formula; symmetry; system; method; remark; result
La5Pt2Bi5; P-3m1; (01-14) surface; DFT (r2SCAN); -; adsorption energy of the undissociated H2 molecule with the r²SCAN meta-GGA -0.14 eV
Tl4La3Na; Im-3m, No. 229; (110) face; RPBE; on the LaTl side of (110), next to La and Na; RPBE dissociative adsorption energy of N2 (adjacent fragments) -2.38 eV
Ti8C2N; C2/m, No. 12; He at an interstitial site; DFT (r2SCAN); in a cell of 22 atoms; "binding energy for single-He insertion -2.21 eV; volume change on inserting one He atom 3.7 Å³"
PtBa2; P-3m1, No. 164; -; r2SCAN+rVV10; -; net magnetization 0.00 μB/atom
Th2BaS4; Cmcm, No. 63; -; DFT (r2SCAN); -; V/N 27.8 A^3/atom
HfCa2GeO6; P21/c, No. 14; (001) face, against: GaAs; band alignment (HSE06, as a correction to r2SCAN); "from the mean of two faces 1.8 eV apart; about 1.4 eV less on a face of like energy"; barrier height for electron injection from GaAs (HSE06) 3.78 eV
TcBi14PbAs8S12; Cm, No. 8; -; hybrid DFT (HSE06); -; calculated band gap 0.95 eV
Sr2NBr; R-3m; -; hybrid DFT (HSE06); -; "calculated minimum direct energy gap 2.94 eV; calculated E_gap with SO coupling 2.87 eV"
famatinite Cu3SbS4; -; -; RPBE; -; energy of adsorption of OH (GGA-RPBE) 0.78 eV
W4V2O17; P1, No. 1; -; DFT (r2SCAN); -; calculated band gap 2.39 eV
BaCa2Ru4Si4; I4mm; -; DFT (r2SCAN); -; bulk modulus B 38 GPa
titanium tritelluride; P21/m, No. 11; (100) face; vdW-DF-cx; -; E_surf 0.33 J/m²
ReB; Pnma; -; DFT (r2SCAN); -; net magnetization 0.00 μB/atom
WV; Pm-3m, No. 221; -; DFT (r2SCAN); -; V/N 14.4 A^3/atom
CuTiS2; R3m; -; r2SCANh; -; V/N 17.1 A^3/atom
Fe16ZrHf3Sc4; Cmm2, No. 35; (112) face; DFT (r2SCAN); -; E_surf 2.43 J/m²